formula  system  functional  remark  sole stable charge state within the Si0.75Ge0.25 band gap [e]
interstitial Ge near the interface of HfO2/SiO2 on Si0.75Ge0.25(001) strained to Si  0.3 Å into the Si0.75Ge0.25 from interface 4, the lower (001) face of Si0.75Ge0.25 against SiO2, bonded to 3 Ge + 2 Si at charge +2, bonded to 1 Ge + 1 H + 1 Si at charge -1  HISS  one site in one model; shallow levels aren't counted; the defect moves or rebonds away from this site  0.00